DFT results

Q: What does DFT (r2SCAN) give for Zn$_{4}$AuCuPt$_{2}$La$_{2}$ (space group P2$_{1}$/m) ((2,2) superlattice)?
A: The formation energy is -0.68 eV per atom.

Task: estimate the DFT-PBEsol result for Y$_{5}$C (space group R-3m).
Answer: volume 26.7 Å³ per atom

Task: estimate the DFT (r2SCAN) result for Ag$_{2}$BaSbAs (space group I4mm) ((3,3) superlattice).
Answer: calculated band gap 0.00 eV

Task: estimate the DFT (LDA) result for Y$_{4}$GePTe$_{2}$ (space group Cmmm).
Answer: density of states within about 0.4 eV of the Fermi level 0.295 states/eV per atom